formula  symmetry  method  heat of formation [eV atom⁻¹]
LaYTa2S8  Cm  PET-OMat-S (machine-learned potential)  -1.3